BiSbTe3 (space group No. 160) (ε_[11-20] = -3%, uniaxial) was studied in SevenNet-0+D3(BJ) (machine-learned potential), where its ΔE vs. the undeformed cell equals 2.798 meV/atom and its applied uniaxial stress (σ > 0 for tension) equals -0.924 GPa.

VRuN (space group No. 119) was studied in MACE-MPA-0 (machine-learned potential) (remark: without LO-TO splitting), where its highest phonon wavenumber at q = 0 (without LO–TO splitting) equals 541 cm^-1.

Within GGA-PBE, HfTaNb2C4 (space group C2/m) is found to have a density of states N(E) averaged over approximately EF ± 0.2 eV of 0.313 states/eV per atom.

K2TaVO6 (space group No. 123) was studied in GGA-PBE (remark: doubtful: the gap is so narrow that the bands may be crossed or inverted), where its calculated lowest direct bandgap equals 0.742 eV.

Within r²SCAN+rVV10, CuSn2ZnO4 (space group No. 44) (at 3 GPa) is found to have a cell parameter a of 5.340 Å, a cell length b of 5.438 Å, a lattice constant c of 8.350 Å, a mass per unit volume of 5.894 g/cm3, a mean nearest-neighbour (NN) spacing of 2.014 Å and an average nearest-neighbor distance at the 4-coordinate Cu site of 1.947 Å.

Ba2LiScO4 (space group P4/mmm) was studied in GGA-PBEsol, where its hole eff. mass (directional harmonic avg.) equals 0.928 mₑ.

Within GGA-PBE, Ni3Cu3Al2 (space group No. 115) is found to have a density of states N(E) averaged over approximately EF ± 0.2 eV of 0.331 states/eV per atom.

Au2In3Sn (space group No. 166) (R-3m atomic arrangement with 25% mixed pairs) was studied in revPBE (remark: doubtful: it includes the strain energy of another functional's geometry), where its formation energy equals -0.19 eV/atom.

Within GW (G₀W₀@PBE), Mg2SiO4 (space group I4/mmm) (at 5 GPa) is found to have a calculated lowest direct bandgap of 6.766 eV. In the lab, Mg2SiO4 (forsterite, Pnma) at ambient pressure shows an optical gap of 7.5 eV (single crystal, onset of absorption, possibly excitonic, band gap may be higher, optical transmission).

Within PET-OMat-S (machine-learned potential), Ir2PdNiGe4 (space group No. 6) is found to have a G_Hill of 59.09 GPa, a Young's modulus (Voigt–Reuss–Hill average) of 156.2 GPa, a Poisson's ratio (Voigt–Reuss–Hill average) of 0.321, a polycrystalline P-wave velocity of 4.481 km s⁻¹, a shear sound speed (polycrystalline) of 2.300 km s⁻¹ and an elastic Debye temperature θD of 306.9 K.

Li2MnMo3O8 (space group No. 186) was studied in r²SCAN (remark: doubtful: it includes the strain energy of another functional's geometry), where its formation energy equals -2.22 eV/atom.

ordered Si0.5Ge0.5 (space group No. 11) (biaxially strained by -2.4% in the (001) plane) was studied in GGA-PBE, where its calculated lowest direct bandgap equals 0.156 eV.